Calculations on the initial uptake of tetrakis(dimethylamido)hafnium after the inhibitor trimethylamine (100 Pa; a full layer wherever it stays) on bare Ru(0001) versus amorphous HfO2 with 6.7 OH per nm² (precursor at 10 Pa) with transition-state theory on rev-vdW-DF2//r²SCAN+rVV10 (no better than guessing on published processes) (remark: this method missed its lab check on sticking probabilities; first steps on ideal surfaces, not a film's selectivity; one patch of a glass that a learned potential made; this approach missed its lab check on selectivity; uptake on Ru(0001) may be too high) yield a lg of the substrate-to-substrate uptake rate ratio, Ru(0001) divided by HfO2, T = 150 °C of -17.9, a lg of the substrate-to-substrate uptake rate ratio, Ru(0001) divided by HfO2, T = 250 °C of -16.5 and a lg of the substrate-to-substrate uptake rate ratio, Ru(0001) divided by HfO2, T = 350 °C of -15.4.